* FePd3Cu(100) (Cmcm, #63), film 5.8 angstroms in thickness: r2SCAN+rVV10 density of states within about 0.2 eV of the Fermi energy 0.584 states/eV per atom, spin polarisation near the Fermi level -65.91 %, largest single-site spin moment (m_max) 3.612 μB
* Zr2CoGa (P21/m), (010) surface, 7.5 Å film: vdW-DF3-opt2 density of states within about 0.2 eV of the Fermi energy 0.982 states/eV per atom
* Hf2TiTe6 (R-3, #148): rMS-RPBEl density of states within about 0.2 eV of the Fermi energy 0.362 states/eV per atom
* V5Mo4(110) (I4/mmm, #139), film 12.9 angstroms in thickness: r2SCAN+D3(BJ)-ATM density of states within about 0.2 eV of the Fermi energy 0.901 states/eV per atom
* ordered BaSn0.5Ge0.5(010) (Amm2, #38), film 7.7 angstroms in thickness: GGA-PBEsol density of states within about 0.2 eV of the Fermi energy 1.028 states/eV per atom
* VFeGa(110) (I4mm, #107), film 14.1 angstroms in thickness: r2SCAN meta-GGA density of states within about 0.2 eV of the Fermi energy 0.762 states/eV per atom
* BaSrBiF2(100) (I4mm, #107), film 8.2 angstroms in thickness: HSE06 hybrid DFT (remark: doubtful) density of states within about 0.2 eV of the Fermi energy 0.231 states/eV per atom
* Sc5AuAl4 (P4/mmm, #123): HSE06 hybrid DFT (remark: doubtful) density of states within about 0.2 eV of the Fermi energy 0.417 states/eV per atom
* rock-salt GaTe (Fm-3m), (001) surface, 8.7 Å film: DFT-LDA density of states within about 0.2 eV of the Fermi energy 0.437 states/eV per atom
* Ni2MnGa (I4/mmm), (100) surface, 7.5 Å film: WC density of states within about 0.2 eV of the Fermi energy 0.710 states/eV per atom, spin polarisation near the Fermi level -12.65 %, largest single-site spin moment (m_max) 4.112 μB
* Sc4PtNi2Au(10-10) (R-3m, #166), film 6.6 angstroms in thickness: r2SCAN+rVV10 density of states within about 0.2 eV of the Fermi energy 0.708 states/eV per atom
* SrTl(110) (Pm-3m, #221), film 11.4 angstroms in thickness: r2SCAN meta-GGA density of states within about 0.2 eV of the Fermi energy 0.623 states/eV per atom
* Sc6In2N(111) (Fm-3m, #225), film 15.4 angstroms in thickness: HISS density of states within about 0.2 eV of the Fermi energy 0.669 states/eV per atom
* Au2AgIn(100) (I-4m2, #119), film 6.1 angstroms in thickness: HSEsol+SOC density of states within about 0.2 eV of the Fermi energy 0.318 states/eV per atom
* Sr3In4Ge2 (C2/m, #12): BEEF-vdW density of states within about 0.2 eV of the Fermi energy 0.258 states/eV per atom
* Sr2ZnGeN(010) (P2_1/m, #11), film 5.6 angstroms in thickness: r2SCAN+D3(BJ)-ATM density of states within about 0.2 eV of the Fermi energy 0.274 states/eV per atom
* ZrTi5 (P-62m): DFT-LDA density of states within about 0.2 eV of the Fermi energy 1.234 states/eV per atom
* Pt6Cu5Sb, (001)-cut slab, roughly 12 angstroms thick, using the ordered phase's crystallographic axes, outermost copper atoms replaced by gold: r2SCAN meta-GGA density of states within about 0.2 eV of the Fermi energy 0.438 states/eV per atom
* Hf3Au5(110) (P4/mmm, #123), film 4.9 angstroms in thickness: DFT-LDA density of states within about 0.2 eV of the Fermi energy 0.864 states/eV per atom
* TaNb2(001) (I4/mmm, #139), film 19.7 angstroms in thickness: GGA-PBEsol density of states within about 0.2 eV of the Fermi energy 1.265 states/eV per atom
* TiMo(100) (Pmmn, #59), film 6.6 angstroms in thickness: HISS density of states within about 0.2 eV of the Fermi energy 0.901 states/eV per atom
* HfCuGe2(100) (P4/nmm, #129), film 5.6 angstroms in thickness: HISS+SOC density of states within about 0.2 eV of the Fermi energy 0.461 states/eV per atom
* Ti4C3Bi(11-20) (R-3m, #166), film 6.3 angstroms in thickness: HSE06 hybrid DFT density of states within about 0.2 eV of the Fermi energy 0.449 states/eV per atom
* RhPt2, (001)-cut slab, approx. thickness 12 Å, Ni instead of the outermost Pt: HSE06 hybrid DFT density of states within about 0.2 eV of the Fermi energy 0.444 states/eV per atom, spin polarisation near the Fermi level -62.61 %, largest single-site spin moment (m_max) 1.402 μB